AlFe₃U₂ in No. 194 by r²SCAN (remark: doubtful) => lowest zone-centre optic mode frequency (negative when imaginary) 51.71 cm⁻¹
Be₂HgTe₃ in No. 44 by PET-OMAD-S (machine-learned potential) => cell volume per atom 25.5 A^3/atom
Au₃Fe₂Ir₂Pt in No. 47 by r²SCAN => magnetic moment 1.13 μ_B/atom
Pt4Ni5 in I4/mmm by optB88-vdW => theoretical bandgap energy 0.00 eV
Lu₃Ni₂Pd in No. 123, same cell size and shape as Sc₃PdNi₂ by MACE-MPA-0 (machine-learned potential) => bulk modulus K 153 GPa
Cs3SO4F in I4/mcm by SevenNet-0 (machine-learned potential) (remark: without LO-TO splitting) => top zone-centre optical mode 1010 cm⁻¹
MoNbSe₄ in No. 164 by AM05 => density of electronic states g(E) within roughly 0.4 eV on either side of the Fermi level 0.400 states/eV per atom
Ag₃Co₃Mo₂ in No. 38 by PBEsol+DMFT => maximum long-time d-shell magnetic moment in the paramagnetic phase 0.380 μB, max. d-shell μ_inst 1.877 μB, quasi-particle mass in units of the bare band mass 1.436
Hf2CN4 in P-3m1, +2% biaxial strain in the (0001) plane by r²SCAN0 => theoretical bandgap energy 4.44 eV
Bi₄Br₂Ru in No. 87, ε_biax = +1% in the (110) plane by vdW-DF-cx (remark: doubtful: the cells may differ in a second way, such as a distortion that only some of them made, so their differences needn't come from the stated change) => electron band mass 0.53 m_0
In₅Ti₄Zn in No. 123 by PBEsol => formation energy -0.12 eV per atom
Mg₄SnTe₅ in No. 44 by PET-OMat-S (machine-learned potential) => bulk modulus K 31 GPa
HfPtCuIn in P4222 by PBEsol => cell volume per atom 17.2 A^3/atom
Al₄NiRh₂ in No. 166, ε_biax = -1.5% in the (0001) plane by SevenNet-l3i5 (machine-learned potential) => cell volume per atom 14.3 A^3/atom
C₂H₆N₄S₂ in No. 14 by r²SCAN+rVV10 => cell volume per atom 10.4 A^3/atom
FeNbO₆Sr₂ in No. 12, +2.4% [010] uniaxial strain by LDA (remark: not the ground state) => density of electronic states g(E) within roughly 0.2 eV on either side of the Fermi level 0.339 states/eV per atom, spin polarisation in the vicinity of the Fermi level 0.74 %, maximum local spin moment 3.533 μB